Simulation summary

rhombohedral Li3MoO3F3 in R3 was studied in PBEsol+DMFT, where its largest lasting moment of a d shell in the paramagnet equals 0.053 μB and its largest instantaneous moment of a d shell equals 1.538 μB.
Within PBEsol+DMFT, substitutional Ga on the Co site (site 2 of 2) in orthorhombic RhCo2Ni3Al6 in Amm2 (site fraction 1/4) is found to have a largest lasting moment of a d shell in the paramagnet of 0.405 μB and a largest instantaneous moment of a d shell of 1.389 μB.
tetragonal Fe2Ir4GaAl in P4/mmm was studied in PBEsol+DMFT, where its largest lasting moment of a d shell in the paramagnet equals 2.888 μB and its largest instantaneous moment of a d shell equals 3.031 μB.
Within PBEsol+DMFT, a (11-20)-oriented trigonal CsMnBiCl6 surface in P312 (film thickness 6.8 Å) is found to have a largest lasting moment of a d shell in the paramagnet of 4.852 μB and a largest instantaneous moment of a d shell of 4.867 μB.
tetragonal Co2ZrSi2 in I4/mmm was studied in PBEsol+DMFT, where its largest lasting moment of a d shell in the paramagnet equals 0.138 μB and its largest instantaneous moment of a d shell equals 1.355 μB.
orthorhombic Nb3Te2 in Fmmm was studied in PBEsol+DMFT, where its largest lasting moment of a d shell in the paramagnet equals 0.078 μB, its largest instantaneous moment of a d shell equals 1.747 μB and its mass enhancement of the quasiparticles equals 1.098.
Within PBEsol+DMFT, orthorhombic Fe2CoNi3 in Cmmm is found to have a largest lasting moment of a d shell in the paramagnet of 2.364 μB and a largest instantaneous moment of a d shell of 2.653 μB.
Substitutional Li on the Co site in L21 MnCo2Sn (with 25% lithium) was studied in PBEsol+DMFT, where its largest lasting moment of a d shell in the paramagnet equals 3.444 μB and its largest instantaneous moment of a d shell equals 3.608 μB.
Within PBEsol+DMFT, tetragonal MoPt2Ag in P4/mmm is found to have a largest lasting moment of a d shell in the paramagnet of 0.155 μB, a largest instantaneous moment of a d shell of 1.783 μB and a mass enhancement of the quasiparticles of 1.073.
Within PBEsol+DMFT, a (010)-oriented orthorhombic Mn5Fe surface in Cmmm (film thickness 10.6 Å) is found to have a largest lasting moment of a d shell in the paramagnet of 2.657 μB and a largest instantaneous moment of a d shell of 3.106 μB.
orthorhombic Co2Si was studied in PBEsol+DMFT, where its largest lasting moment of a d shell in the paramagnet equals 0.261 μB, its largest instantaneous moment of a d shell equals 1.397 μB and its mass enhancement of the quasiparticles equals 1.528.
Mn2Fe2Co in Cm was studied in PBEsol+DMFT, where its largest lasting moment of a d shell in the paramagnet equals 0.991 μB, its largest instantaneous moment of a d shell equals 2.181 μB and its mass enhancement of the quasiparticles equals 1.994.
Within PBEsol+DMFT, Cs2NiCl5 in I4mm is found to have a largest lasting moment of a d shell in the paramagnet of 1.036 μB and a largest instantaneous moment of a d shell of 1.386 μB.
tetragonal DyNi2P2 in I4/mmm was studied in PBEsol+DMFT, where its largest lasting moment of a d shell in the paramagnet equals 0.000 μB, its largest instantaneous moment of a d shell equals 0.965 μB and its mass enhancement of the quasiparticles equals 1.142.
Within PBEsol+DMFT, Zr substituting for Sc in ScTiMn4 in F-43m (1 in 4) is found to have a largest lasting moment of a d shell in the paramagnet of 0.853 μB and a largest instantaneous moment of a d shell of 2.226 μB.
Within PBEsol+DMFT, HfRhPtIn in I-4m2 is found to have a largest lasting moment of a d shell in the paramagnet of 0.078 μB, a largest instantaneous moment of a d shell of 1.189 μB and a mass enhancement of the quasiparticles of 1.039.